When the Ag2Ni3Sn2 (010) surface (Cm) (10.0 Å film) is calculated with DFT (PBEsol), the calculated bandgap is 0.0 eV.